* 4H-SiC, complex of an As-for-Si substitution and a P-for-C substitution, C on h and Si on k, m = 0 μB at charge +2, m = 1 μB at charge +1, q = +2 in a metastable configuration: DD-r2SCAN (remark: the same atoms are lower as another defect; one charge is never the lowest (negative U); the pair isn't bound at some charges; from an extrapolated curve; such barriers missed their lab check, and real ones can be far lower) classical activation energy for electron capture at charge +2, from the CC diagram 0.09 eV, Marcus barrier for electron capture in charge state +2 0.02 eV, hole capture barrier from Marcus theory (initial charge state +1) 1.51 eV
* Si-I, complex of a substitutional N impurity and an interstitial C atom, total magnetization (μB): 0 for q = +1, 1 for q = 0: DD-r2SCAN (remark: the carrier changes its orbital on the way; such barriers missed their lab check, and real ones can be far lower) classical hole capture barrier at charge 0 from the configuration coordinate diagram 0.03 eV, hole capture barrier from Marcus theory (initial charge state 0) 0.03 eV
* beta-Si$_3$N$_4$ (P6$_3$/m, No. 176), complex of a C-for-Si substitution and a Ge-for-Si substitution, spin state with total moment 0 μB for defect charge -2 and 1 μB for defect charge -3, metastable form of the defect at charge -2: hybrid DFT (HSE06) (remark: one charge is never the lowest (negative U); one vibration describes it poorly; such barriers missed their lab check, and real ones can be far lower) classical activation energy for electron capture at charge -2, from the CC diagram 0.93 eV
* β-Ga$_2$O$_3$ (C2/m, No. 12), complex of an interstitial H atom and interstitial O, total magnetization (μB): 0 for q = +1, 1 for q = 0: hybrid DFT (HSE06) (remark: a lower electronic state was found; one charge is never the lowest (negative U); one vibration describes it poorly; the host also self-traps holes; such barriers missed their lab check, and real ones can be far lower) classical hole capture barrier at charge 0 from the configuration coordinate diagram 0.00 eV
* monoclinic HfO$_2$, complex of a W-for-Hf substitution and a vacant Hf site, total magnetization (μB): 0 for q = -2, 1 for q = -3: DFT (r2SCAN) (remark: the host also self-traps holes; such barriers missed their lab check, and real ones can be far lower) classical hole capture barrier at charge -3 from the configuration coordinate diagram 1.82 eV, hole capture barrier from Marcus theory (initial charge state -3) 1.65 eV
* zinc-blende InP, Ru-for-In substitution, total magnetization (μB): 1 for q = 0, 2 for q = -1: DFT (r2SCAN) (remark: one charge would lose its carrier to a band; such barriers missed their lab check, and real ones can be far lower) classical activation energy for electron capture at charge 0, from the CC diagram 0.09 eV, Marcus barrier for electron capture in charge state 0 0.09 eV, hole capture barrier from Marcus theory (initial charge state -1) 1.42 eV
* diamond (C), substitutional Ti impurity, total magnetization (μB): 0 for q = 0, 1 for q = -1: DFT (r2SCAN) (remark: the carrier changes its orbital on the way; from an extrapolated curve; such barriers missed their lab check, and real ones can be far lower) classical activation energy for electron capture at charge 0, from the CC diagram 0.00 eV
* α-Al$_2$O$_3$, interstitial Al, spin state with total moment 1 μB for defect charge 0 and 0 μB for defect charge -1, metastable form of the defect at charge 0: HISS (remark: such barriers missed their lab check, and real ones can be far lower) classical activation energy for electron capture at charge 0, from the CC diagram 0.00 eV, Marcus barrier for electron capture in charge state 0 0.00 eV
* rutile TiO$_2$ (P4$_2$/mnm, No. 136), Tc-for-Ti substitution, total magnetization (μB): 3 for q = 0, 2 for q = -1: DD-r2SCAN (remark: depends on the cell's size; from an extrapolated curve; such barriers missed their lab check, and real ones can be far lower) classical activation energy for electron capture at charge 0, from the CC diagram 0.05 eV, Marcus barrier for electron capture in charge state 0 0.05 eV
* bixbyite In$_2$O$_3$, Au-for-In substitution, In site in a shell of 6 O, mean radius 2.18 Å, charge states +2 and +1 with net moments of 0 μB and 1 μB respectively: DFT (r2SCAN) (remark: one charge is never the lowest (negative U); from an extrapolated curve; such barriers missed their lab check, and real ones can be far lower) classical activation energy for electron capture at charge +2, from the CC diagram 0.02 eV, Marcus barrier for electron capture in charge state +2 0.01 eV
* ZrHfO$_4$ (Pc, No. 7), Sr-for-Hf substitution, total magnetization (μB): 1 for q = -1, 0 for q = -2: DFT (r2SCAN) (remark: one charge is never the lowest (negative U); the host also self-traps holes; from an extrapolated curve; such barriers missed their lab check, and real ones can be far lower) classical hole capture barrier at charge -2 from the configuration coordinate diagram 0.09 eV, hole capture barrier from Marcus theory (initial charge state -2) 0.13 eV
* ZnGaInO$_4$ (P2/m, No. 10), complex of a N-for-O substitution and a Si-for-Ga substitution, cation-ordered structure, O site coordinated by 2 Ga + 2 Zn, average distance 2.03 Å, total magnetic moment 0 μB for q = +2 and 1 μB for q = +1, metastable configuration for q = +2: hybrid DFT (HSE06) (remark: a lower electronic state was found; one vibration describes it poorly; such barriers missed their lab check, and real ones can be far lower) classical activation energy for electron capture at charge +2, from the CC diagram 0.15 eV, classical hole capture barrier at charge +1 from the configuration coordinate diagram 0.69 eV
* wurtzite ZnO (P6$_3$mc, No. 186), complex of an In-for-Zn substitution and an interstitial H atom, spin state with total moment 1 μB for defect charge +1 and 0 μB for defect charge 0, metastable form of the defect at charge +1: DD-r2SCAN (remark: one charge is never the lowest (negative U); the pair isn't bound at some charges; such barriers missed their lab check, and real ones can be far lower) classical activation energy for electron capture at charge +1, from the CC diagram 0.05 eV, Marcus barrier for electron capture in charge state +1 0.08 eV, classical hole capture barrier at charge 0 from the configuration coordinate diagram 0.29 eV, hole capture barrier from Marcus theory (initial charge state 0) 0.09 eV
* hexagonal GaN, complex of a Li-for-Ga substitution and a Zn-for-Ga substitution, total magnetization (μB): 2 for q = +1, 1 for q = 0: DD-r2SCAN (remark: the carrier changes its orbital on the way; such barriers missed their lab check, and real ones can be far lower) classical activation energy for electron capture at charge +1, from the CC diagram 0.89 eV, Marcus barrier for electron capture in charge state +1 0.94 eV, hole capture barrier from Marcus theory (initial charge state 0) 0.00 eV
* wurtzite AlN (P63mc), S on N's site next to a vacancy of Al, net spin 3 μB at charge +1 and 2 μB at charge 0: hybrid DFT (HSE06) (remark: the spin is unsure; the carrier changes its orbital on the way; such barriers missed their lab check, and real ones can be far lower) classical hole capture barrier at charge 0 from the configuration coordinate diagram 0.23 eV, hole capture barrier from Marcus theory (initial charge state 0) 0.23 eV
* alpha-quartz SiO$_2$ (P3$_2$21, No. 154), interstitial B atom, spin state with total moment 0 μB for defect charge +1 and 1 μB for defect charge 0, metastable form of the defect at charge 0: DD-r2SCAN (remark: one charge is never the lowest (negative U); from an extrapolated curve; such barriers missed their lab check, and real ones can be far lower) classical activation energy for electron capture at charge +1, from the CC diagram 0.01 eV, Marcus barrier for electron capture in charge state +1 0.01 eV
* tetragonal SrTiO3 (I4/mcm), Ru on Ti's site, net spin 3 μB at charge +1 and 2 μB at charge 0: DD-r2SCAN (remark: the carrier changes its orbital on the way; depends on the cell's size; may include a distortion of the host itself; from an extrapolated curve; such barriers missed their lab check, and real ones can be far lower) classical activation energy for electron capture at charge +1, from the CC diagram 0.13 eV
* monoclinic ZrO2 (P21/c), Y on Zr's site, net spin 2 μB at charge +1 and 1 μB at charge 0, in a metastable form at charge +1: DD-r2SCAN (remark: the same atoms are lower as another defect; the host also self-traps holes; from an extrapolated curve; such barriers missed their lab check, and real ones can be far lower) classical hole capture barrier at charge 0 from the configuration coordinate diagram 0.05 eV, hole capture barrier from Marcus theory (initial charge state 0) 0.06 eV
* sphalerite (ZnS), Pb-for-Zn substitution, total magnetization (μB): 1 for q = +1, 0 for q = 0: HISS (remark: such barriers missed their lab check, and real ones can be far lower) classical activation energy for electron capture at charge +1, from the CC diagram 1.67 eV, Marcus barrier for electron capture in charge state +1 2.10 eV, classical hole capture barrier at charge 0 from the configuration coordinate diagram 0.65 eV, hole capture barrier from Marcus theory (initial charge state 0) 0.42 eV
* cassiterite (SnO$_2$), C-for-O substitution, total magnetization (μB): 0 for q = 0, 1 for q = -1: DFT (r2SCAN) (remark: one charge is never the lowest (negative U); a lower electronic state was found; such barriers missed their lab check, and real ones can be far lower) classical activation energy for electron capture at charge 0, from the CC diagram 0.01 eV, Marcus barrier for electron capture in charge state 0 0.01 eV, classical hole capture barrier at charge -1 from the configuration coordinate diagram 0.09 eV, hole capture barrier from Marcus theory (initial charge state -1) 0.08 eV
* zinc-blende GaAs, F-for-As substitution, total magnetization (μB): 1 for q = +1, 0 for q = 0: HISS (remark: one charge is never the lowest (negative U); it has rearranged away from the named sites; one vibration describes it poorly; such barriers missed their lab check, and real ones can be far lower) classical activation energy for electron capture at charge +1, from the CC diagram 0.15 eV
* HfSiO4 (I41/amd), Bi on Hf's site, net spin 0 μB at charge +1 and 1 μB at charge 0: DFT (r2SCAN) (remark: such barriers missed their lab check, and real ones can be far lower) classical hole capture barrier at charge 0 from the configuration coordinate diagram 0.02 eV, hole capture barrier from Marcus theory (initial charge state 0) 0.01 eV
* hexagonal La$_2$O$_3$ (P$\bar{3}$m1, No. 164), Cu-for-La substitution, total magnetization (μB): 1 for q = -1, 0 for q = -2: HISS (remark: it has rearranged away from the named sites; one vibration describes it poorly; the host also self-traps holes; such barriers missed their lab check, and real ones can be far lower) classical hole capture barrier at charge -2 from the configuration coordinate diagram 0.72 eV, hole capture barrier from Marcus theory (initial charge state -2) 0.12 eV
* cubic Y$_2$O$_3$ (Ia$\bar{3}$, No. 206), Co-for-Y substitution, Y site in a shell of 6 O, mean radius 2.28 Å, charge states 0 and -1 with net moments of 4 μB and 3 μB respectively: DD-r2SCAN (remark: a real capture probably passes through an excited state; such barriers missed their lab check, and real ones can be far lower) classical activation energy for electron capture at charge 0, from the CC diagram 1.74 eV, Marcus barrier for electron capture in charge state 0 1.63 eV